{"formula": "NbTi2Zr4N7", "sg": "No. 166", "case": "(0001) in-plane biaxial strain of +1%, no out-of-plane cell relaxation", "xc": "DFT (PBE)", "DOS near EF (about ±0.4 eV) [states/eV per atom]": 0.410, "strain energy Es [meV atom⁻¹]": 3.868, "avg. in-plane stress (+ = tension) [GPa]": 5.600}
{"formula": "monoclinic Nb6C5", "sg": "No. 12", "case": "+2.4% uniaxial deformation along [100]", "xc": "DFT (PBEsol)", "DOS near EF (about ±0.4 eV) [states/eV per atom]": 0.353}